Calculated properties

* InGaZnO4 (amorphous, low density, 5.24 g/cm³), O atom (bonded to 2 In and 1 Zn at 1.95 to 2.07 Å), melt-quench model no. 6, without defects: r2SCAN with semicore states (remark: such values missed their lab check; a learned potential made the glass) ¹⁷O quadrupolar coupling constant C_Q 4.26 MHz